DFT results

Within r²SCAN, Cu₅Au₅Zn₂ (C2/m) is found to have a Drude plasma energy ħΩ_p of 7.06 eV, a root-mean-square Fermi velocity of 10.3 ×10⁵ m/s, a ρ0λ product of 10.7 ×10⁻¹⁶ Ω m², a lowest Drude plasma frequency of 6.47 eV, a highest plasma frequency ωp in any direction of 7.69 eV and a product of resistivity and electron mean free path along the most favourable axis of 9.33 ×10⁻¹⁶ Ω m².
Sc₂ZrZnC (P4/mmm) was studied in r²SCAN, where its mean atomic volume equals 18.1 A^3/atom.
Y₄ScS₄ (I4/m) was studied in r²SCAN, where its unscreened intraband plasma energy equals 3.57 eV, its lowest bare plasma energy over all polarisations equals 3.48 eV, its energy of the lowest plasmon mode equals 12.90 eV, its plasmonic quality factor −ε1/ε2 at 633 nm equals 1.1, its solar energy absorption of an opaque layer equals 39 % and its T_lum (film thickness 10 nm) equals 50 %.
W₃Mn (Pm3̄n) was studied in r²SCAN, where its reflectance at a wavelength of 450 nm equals 57 %, its reflectance at a wavelength of 550 nm equals 62 %, its reflectance at a wavelength of 633 nm equals 65 % and its reflectance at a wavelength of 650 nm equals 65 %.
Pd₃PtIn₂ (Cmmm) was studied in r²SCAN, where its In 5p electron count per atom (filled states) equals 2.0 and its centre of gravity of the occupied In 5p states with respect to the Fermi energy equals -4.07 eV.
Within HSE, Na₃NiSc₂O₆ (C2/m) is found to have a maximum absolute site-projected moment within Ni spheres of 0.94 μB.
Within r2SCAN shifted to the HSE06 gap, low-temperature argyrodite Ag₈SnSe₆ is found to have a calculated energy difference ΔE (absorption onset minus band gap) of 0.12 eV, a photon energy hν at the 10 per micron onset of direct absorption of 2.45 eV, a direct contribution to the absorption coefficient at 589 nm of 6.9 per μm and a theoretical maximum power conversion efficiency of a 0.5 μm thick solar cell from direct absorption of 25.0 %.
La2Ni3Si (P63/mmc) was studied in r²SCAN, where its La 5d partial density of states at the Fermi level per eV per La atom equals 0.44, its La 4f partial density of states at the Fermi level per eV per La atom equals 0.050, its Ni 3d partial density of states at the Fermi level per eV per Ni atom equals 0.69 and its Si 3p partial density of states at the Fermi level per eV per Si atom equals 0.35.
ZrRhPdCu (F4̄3m) was studied in r²SCAN, where its reflectance at a wavelength of 450 nm equals 54 %, its reflectance at a wavelength of 550 nm equals 49 %, its reflectance at a wavelength of 633 nm equals 53 % and its reflectance at a wavelength of 650 nm equals 54 %.
K₃OsN₃ (Cmcm) was studied in r2SCAN shifted to the HSE06 gap, where its refractive index extrapolated to infinite wavelength equals 1.91, its ε∞ equals 3.65, its n at 589 nm equals 1.97, its birefringence in the long-wavelength limit equals 0.285, its birefringence at 589 nm equals 0.313 and its Vd equals 21.
NiPt5Zn6 (P2/m) was studied in r²SCAN, where its unscreened intraband plasma energy equals 6.88 eV, its lowest bare plasma energy over all polarisations equals 6.09 eV, its energy of the lowest plasmon mode equals 16.10 eV, its plasmonic quality factor −ε1/ε2 at 633 nm equals 0.36, its solar energy absorption of an opaque layer equals 35 % and its T_lum (film thickness 10 nm) equals 30 %.
Na4Sr2SiP4 (Cc) was studied in r2SCAN shifted to the HSE06 gap, where its refractive index extrapolated to infinite wavelength equals 2.54, its ε∞ equals 6.43, its n at 589 nm equals 2.89, its birefringence in the long-wavelength limit equals 0.045, its birefringence at 589 nm equals 0.097 and its photon energy hν at the 1 per micron onset of direct absorption equals 1.85 eV.